According to PBEsol, the (10-10) face of ordered TaW4.5Mo0.5 (P-3m1, #164) (3.9-Å-thick slab) has a calculated band gap of 0.00 eV.
At the r2SCAN+rVV10 level, Sb substituting for Cr in Ta2Cr (I4/mmm) (1 in 9) shows a density of states within about 0.4 eV of the Fermi energy of 0.827 states/eV per atom.
According to HISS, Ni12AlAgCu2 (P-1, #2) (remark: doubtful: it includes the strain energy of another functional's geometry) has an enthalpy of mixing ΔH_mix from the C2/m end members Ni6AgCu and Ni6AlCu of 18.57 meV per atom.
According to LDA, ScZnSn (Pnma, #62) (remark: doubtful: it includes the strain energy of another functional's geometry) has an E_form of -0.46 eV per atom.
According to PBEsol, a neutral N vacancy (next to 3 Ga and 1 In) in InGa3ScAlN6 (R3) (24-atom cell, from the pure elements) has an energy of formation of 2.87 eV.
According to HSE06, In incorporated on the Cu sublattice in Cu3Sn (P63/mmc, #194) (substitution level 1/18) (remark: doubtful: it includes the strain energy of another functional's geometry) has an energy of substitution of 0.80 eV.
At the PBEsol level, ordered Al2SiSe0.5S0.5 (I-4, #82) shows a bulk modulus B of 66 GPa.
At the HSE06 level, the (010) face of MgCdZnTe3 (Cm, #8) (8.9-Å-thick slab) shows a calculated E_g^dir of 2.732 eV.
According to PBEsol, Rh2CoCu2Al5 (Amm2, #38) (remark: without LO-TO splitting) has a top zone-centre optical mode of 357 cm⁻¹.
At the vdW-DF3-opt1 level, Mo substituting for W in HfWSi (Pnma) (25% Mo) shows a density of states within about 0.4 eV of the Fermi energy of 0.419 states/eV per atom.
According to AM05, beta-Mn3Al9Si (remark: doubtful: the moment doesn't fit the electron count, so bands are partly filled on this k-mesh) has a maximum local spin moment of 1.138 Bohr magnetons.
At the HISS+SOC level, the (010) face of InGa4NAs4 (Cm, #8) (7.8-Å-thick slab) shows a calculated band gap of 2.06 eV.
At the r²SCAN level, Au incorporated on the Mg sublattice (next to 2 S and 4 Se) in ordered MgS0.8Se0.2 (I4/mmm, #139) (substitution level 1/25) shows a lattice constant a of 3.715 Å, a unit cell dimension c of 26.54 Å, an average distance from the dopant site to its 6 nearest neighbors of 2.701 Å and a ΔV/V (per-atom volumes) of 0.607 %.
At the PBEsol level, a sheet of AcFBrI (remark: doubtful) shows an ionization potential (IP) of 6.65 eV.
At the r²SCAN level, the (100) face of LaPtGe3 (I4mm, #107) (6.7-Å-thick slab) shows a vacuum work function of 4.02 eV.
At the LDA level, the (100) surface of ZrTiO4 (P-421m) (4.7 Å film) shows a CBM depth below vacuum of 4.45 eV.
At the LDA level, the (110) face of CsCl-type FeSi (13.5-Å-thick slab) shows an E_surf of 2.09 J m-2.
According to r²SCAN, I incorporated on the S sublattice in zinc-blende CdS (dopant: I, 3.7%) has a lattice constant a of 5.919 Å, an average distance from the dopant site to its 4 nearest neighbors of 2.976 Å and a ΔV/V (per-atom volumes) of 2.105 %.
According to HSE06, the (100) face of IrRh3 (I4/mmm, #139) (7.6-Å-thick slab) has a vacuum work function of 5.38 eV.
According to HSE06, N incorporated on the C sublattice (5-fold site) in ordered Cs0.5Na0.5C (Pbcm, #57) (substitution level 1/16) (remark: doubtful: it includes the strain energy of another functional's geometry) has an energy of substitution of -0.38 eV.
According to r²SCAN, a neutral Ge vacancy (site 2 of 6) in SnSi6CGe6 (P1) (28-atom cell, from the pure elements) has an energy of formation of 2.91 eV.
At the r2SCAN+rVV10 level, Mo incorporated on the Zr sublattice in Ba2ScZrO6 (Fm-3m, #225) (substitution level 1/4) shows an energy of substitution of -0.33 eV.
According to PET-OMat-S (machine-learned potential), Ge incorporated on the Al sublattice in D03 Fe3Al (substitution level 1/8) has an energy of substitution of 0.25 eV.
According to LDA, Ru substituting for Ir in RbIrTe2 (R-3m) (1 in 7) (remark: doubtful: the moment doesn't fit the electron count, so bands are partly filled on this k-mesh) has a total spin moment m_s of the cell of 0.556 Bohr magnetons and a maximum local spin moment of 0.285 Bohr magnetons.
At the LDA level, eulytite-type Bi4Ge3O12 (remark: doubtful: it includes the strain energy of another functional's geometry) shows an E_form of -1.80 eV per atom.
According to HSE06, a slab model of the (100) surface of Ca2MgPt2 (approximately 9 Å thick) has a vacuum work function of 3.20 eV.
At the PBEsol level, the (110) face of Ti2TaGe (P4/mmm, #123) (11.7-Å-thick slab) shows a calculated band gap of 0.00 eV.
According to LDA, the (110) surface of YHfIr2 (P4/mmm) (9.1 Å film) has a calculated band gap of 0.00 eV.
According to HISS, the (110) face of NbVRu2 (P4/mmm, #123) (4.1-Å-thick slab) has a vacuum work function of 4.53 eV.
At the HISS level, the (110) surface of La3Ni3Ge2 (Cmcm) (7.8 Å film) shows a vacuum work function of 2.90 eV.
According to TASK, an isolated sheet of TiS2I2 has an ionization potential (IP) of 6.16 eV.
At the PBEsol level, the (11-20) surface of U2SbN2 (P-3m1) (3.8 Å film) shows a density of states within about 0.2 eV of the Fermi energy of 2.486 states/eV per atom, a spin polarization near E_F of 96.74 % and a maximum local spin moment of 1.138 Bohr magnetons.